Formula, Case, Method, Q_Bader of Hf (ground state) [e], "QTAIM charge of Hf in the presence of the core hole, including the hole's charge [e]"
"hydroxylated monoclinic HfO2(-111), with 2.3 terminal OH and 2.3 bridging OH per nm²", "surface Hf atom (bonded to 6 O, and to N of the adsorbate; 1.5 Å below the adsorbate-free surface's top heavy atom) beside intact adsorbed HNEt2, coverage 0.76 per nm²", r2SCAN on r2SCAN+rVV10 geometries, 2.66, 2.78